DFT results

Σ43 (335)[1-10] symmetric tilt grain boundary in rock-salt TiC by DFT-r2SCAN (remark: not checked against measurements) -> grain boundary energy per unit area 2.094 J/m², interfacial excess volume per unit area 0.26 angstrom
asymmetric (-1 -2 1)/(-3 -2 5) interface between FeB-type TiSi grains misoriented by 94° by DFT-PBEsol (remark: not checked against measurements) -> grain boundary energy per unit area 1.52 J/m²